Computed values

1. HfCu3Zn (P2_1/m): r²SCAN average net Bader charge per Hf atom 1.62 e, average net Bader charge per Cu atom -0.54 e, average net Bader charge per Zn atom 0.01 e
2. C28H28Cl2Sn2 (P-1): r²SCAN+rVV10 average net Bader charge per Sn atom 1.67 e, average net Bader charge per C atom -0.12 e, average net Bader charge per H atom 0.05 e, average net Bader charge per Cl atom -0.67 e
3. KSr2AcSe4 (P2/m): r²SCAN+rVV10 average net Bader charge per K atom 0.78 e, average net Bader charge per Sr atom 1.51 e, average net Bader charge per Ac atom 2.00 e, average net Bader charge per Se atom -1.45 e
4. Zr4NSe5 (C2/m): r²SCAN average net Bader charge per Zr atom 1.84 e, average net Bader charge per N atom -2.01 e, average net Bader charge per Se atom -1.07 e
5. BaSrYBiO6 (F-43m): r²SCAN average net Bader charge per Ba atom 1.59 e, average net Bader charge per Sr atom 1.67 e, average net Bader charge per Y atom 2.21 e, average net Bader charge per Bi atom 2.65 e, average net Bader charge per O atom -1.35 e
6. BaHfZn4 (P6/mmm): r²SCAN average net Bader charge per Ba atom 1.21 e, average net Bader charge per Hf atom 1.42 e, average net Bader charge per Zn atom -0.66 e
7. RhSi3P3 (P21): r²SCAN average net Bader charge per Rh atom -0.62 e, average net Bader charge per Si atom 1.59 e, average net Bader charge per P atom -1.38 e
8. C7H5BrCl2O2 (P-1): r²SCAN+rVV10 average net Bader charge per C atom 0.27 e, average net Bader charge per H atom 0.18 e, average net Bader charge per O atom -1.18 e, average net Bader charge per Br atom -0.02 e, average net Bader charge per Cl atom -0.22 e
9. C18H12ClN2O2Rh (P-1): r²SCAN+rVV10 average net Bader charge per N atom -1.34 e, average net Bader charge per H atom 0.08 e, average net Bader charge per Rh atom 0.60 e, average net Bader charge per C atom 0.23 e, average net Bader charge per O atom -1.20 e, average net Bader charge per Cl atom -0.63 e
10. Ir2CuSi (Fm-3m): r²SCAN average net Bader charge per Ir atom -0.82 e, average net Bader charge per Cu atom 0.37 e, average net Bader charge per Si atom 1.27 e
11. Tl2Co3ScF12 (C2/m): r²SCAN+U average net Bader charge per Tl atom 0.91 e, average net Bader charge per Co atom 1.73 e, average net Bader charge per Sc atom 2.25 e, average net Bader charge per F atom -0.77 e
12. LiTa3Ir4Sb4 (I-42m): r²SCAN average net Bader charge per Li atom 0.87 e, average net Bader charge per Ta atom 1.54 e, average net Bader charge per Ir atom -1.56 e, average net Bader charge per Sb atom 0.18 e
13. Ag3TeS (P-1): r²SCAN average net Bader charge per Ag atom 0.29 e, average net Bader charge per Te atom -0.13 e, average net Bader charge per S atom -0.72 e
14. Ba4AuSb2 (R-3m): r²SCAN+rVV10 average net Bader charge per Ba atom 1.22 e, average net Bader charge per Au atom -1.09 e, average net Bader charge per Sb atom -1.89 e
15. Cs2BaOs3O12 (R-3m): r²SCAN average net Bader charge per Cs atom 0.91 e, average net Bader charge per Ba atom 1.69 e, average net Bader charge per Os atom 2.73 e, average net Bader charge per O atom -0.98 e
16. BaNi2In (Pmma): r²SCAN average net Bader charge per Ba atom 1.11 e, average net Bader charge per Ni atom -0.36 e, average net Bader charge per In atom -0.38 e